DFT results

a free-standing (010) film of 6 cation layers cut from non-polar orthorhombic (Pbcn) Hf0.5Zr0.5O2, indexed on a 4.9 × 5.7 × 5.2 Å cell, Hf and Zr in alternate planes, with 2 H2O taken up on each face per 26 Å² cell | one-shot HSE06 on r2SCAN+rVV10 orbitals and geometries (remark: not checked against measurements; it may have no barrier to the lower form; sensitive to the arrangement of H; only metastable; the k-mesh can miss a band edge) | electron affinity Eea of the termination with the higher vacuum energy, using the bulk conduction band edge 1.20 eV | electron affinity from the bulk CBM at the surface with the lower vacuum level 0.62 eV
unsupported 4-cation-layer (011) slab cleaved from ferroelectric o-ZrO2 (Pca21), 3 adsorbed H2O per face in a 38 Å² cell, negative face given 1 H⁺ taken from the positive face, polar direction c | r2SCAN+rVV10 (remark: not checked against measurements; some molecules are loosely bound and turn easily; sensitive to the arrangement of H; the k-mesh can miss a band edge) | electron affinity from the bulk CBM at the positive polar surface 2.41 eV | electron affinity χ of the negatively poled surface, referenced to the bulk conduction band minimum 2.38 eV
free-standing (010) slab of monoclinic (P21/c) HfO2 with 2 cation layers, clean surface | one-shot HSE06 on r2SCAN+rVV10 orbitals and geometries (remark: not checked against measurements; it may have no barrier to the lower form; only metastable; the k-mesh can miss a band edge) | depth of the bulk conduction band minimum below the mean vacuum level of the two faces 2.38 eV
a free-standing (100) film of 6 cation layers cut from rock salt (Fm-3m) MgO, bare | one-shot HSE06 on r2SCAN+rVV10 orbitals and geometries (remark: not checked against measurements; the k-mesh can miss a band edge) | depth of the bulk conduction band minimum below the mean vacuum level of the two faces -0.35 eV